Computed values

compound; case; method; d_min(Pb–Si), q = +1 [Å]; off-center displacement of Pb (charge state +1) [Å]; d_min(Pb–Si), q = 0 [Å]; off-center displacement of Pb (charge state 0) [Å]
4H-CSi; lead substitutional on carbon (Pb_C), at the 2b Wyckoff position with 4 Si nearest neighbours, average distance 1.88 Å; r2SCAN meta-GGA; 2.32; 0.05; 2.31; 0.02